Computed values

Bi2Ge2Se5 (space group P-3m1), Bi vacancy by HSE06 (remark: further charges may be stable; By its imaginary polar vibration the perfect crystal would distort at 0 K, and these numbers are for the undistorted form) → transition level above valence band (+1/-3) 0.06 eV, transition level below conduction band (+1/-3) 0.73 eV
orthorhombic NiIrPt2 (space group Cmmm) by r2SCAN → quadrupole coupling size (Ir) 51.4 MHz, highest NQR line (Ir) 28.1 MHz, field gradient Vzz (Pt) -2.35 ×10²¹ V/m², field gradient's asymmetry (Pt) 0.31
Ca3Tb2PuN6 (space group C2/m) by r2SCAN → sizes of spin moments without 4f moments (with spin-orbit coupling, Pu) 2.15 μB, net spin moment without 4f moments (with spin-orbit coupling) 1.90 μB per formula unit
triclinic FrCuMnF6 (space group P-1) by r2SCAN+U → effective density of valence states at 300 K 8.6e+20 per cm³, distance to the next valence band of its spin 0.45 eV, distance to the valence top of the other spin 0.16 eV
orthorhombic SrAuZn2Sn (space group Imm2) by r2SCAN → field gradient Vzz (Au) 14.5 ×10²¹ V/m², field gradient's asymmetry (Au) 0.68
monoclinic Sr4IrBi (space group C2/c) by r2SCAN → spin polarisation of current 19 %
rhombohedral BaTiO3 (space group R3m), F on O's site by r2SCAN with HSE06 band edges (remark: further charges may be stable) → transition level below conduction band (+1/0) 0.37 eV
tetragonal Ti2Ta2Co (space group I4/mmm) by r2SCAN+SOC → orbital moments (spins along c, Ti) -0.026 μB, orbital moments (spins along c, Ta) 0.001 μB, orbital moments (spins along [110], Ti) -0.030 μB, orbital moments (spins along [110], Ta) 0.003 μB, orbital moments (spins along [110], Co) 0.058 μB
Bi4Te3S3 (space group R3m), electrons by HSE06+SOC → Seebeck coefficient at 300 K (doping 1e+18 per cm³) -24 μV/K
trigonal BaSb2O6 (space group P-31m), oxygen vacancy (VO) by DD-RSH-CAM (remark: further charges may be stable) → transition level below conduction band (0/-1) 0.76 eV, transition level below conduction band (-1/-2) 0.55 eV
AuSc6S4 (space group Cmcm) by r2SCAN → field gradient Vzz (Au) -19.0 ×10²¹ V/m², field gradient's asymmetry (Au) 0.97, quadrupole coupling size (Au) 252 MHz, highest NQR line (Au) 144 MHz
tetragonal Ag2Sb3Te3Se2 (space group I4/mmm) by r2SCAN+rVV10 → daylight through a 10 nm film 23 %